Computed values

We ran PET-MAD-S 1.6+D3(BJ) (machine-learned potential) on K2SCl6 (Fm-3m, cubic) and found that its enthalpy of formation is -1.28 eV atom⁻¹.
We ran PBEsol+D3(BJ) on a (0 1 0) slab of Al3InP3As (Cm, monoclinic) (slab thickness = 9.9 Å) and found that its electron affinity χ is 4.52 eV.
When the point defect Au_Zn (next to 4 Sc, 3 Zn and 4 Zr) in Zn2Zr3Sc2 (R3m, rhombohedral) (1-in-8 replacement) is calculated with r²SCAN+D3(BJ)-ATM, the ΔE_sub is -0.72 eV.
We ran DFT-r2SCAN on a (0001) slab of ScNa3Br6 (P-31c, trigonal) (slab thickness = 19.4 Å) (remark: doubtful: it includes the strain energy of another functional's geometry) and found that its specific surface energy is 0.09 J m⁻².
When the point defect Zn_Al× (site 1 of 3) in Al4Zn3MgBa2 (P-4m2, tetragonal) (calculated in a cell of 30 atoms) is calculated with DFT-r2SCAN, the DOS near EF (about ±0.4 eV) is 0.499 states/eV per atom.
When Pt substituting for Ni (next to 2 Co, 8 Fe and 2 Ni) in Fe4CoNi3 (I4/mmm) (1 in 12) is calculated with DFT-PBEsol, the a is 4.999 Å, the unit-cell parameter c is 7.013 Å, the average distance from the dopant site to its 12 nearest neighbors is 2.544 Å and the relative variation of the volume per atom is 1.838 %.
We ran PET-OMat-S (machine-learned potential) on Ni4Co3 (I4/mmm, tetragonal) and found that its compression modulus is 187 GPa.
When Ti substituting for Bi in Cu2BiInSe4 (I-42m) (1 in 4) is calculated with MACE-MPA-0 (machine-learned potential), the ΔE_sub is -1.75 eV.